## reaction MoH2Cp2* → MoH2(Cp)* + (Cp)* on Mo(321) precovered with 1.8 (Cp) per nm², supercell area of 1.67 nm²
rev-vdW-DF2 results
remark: the barrier may be far too high, as the path may not begin at the reactant's lowest pose
breaking Mo-C bond distance at the TS: 2.79 Å
ν_imag of the transition state (magnitude, slab frozen): 149 cm^-1
Bader charge on the adsorbate in the transition state (net): -1.15 e
ZPE difference between transition state and initial state: 0.10 eV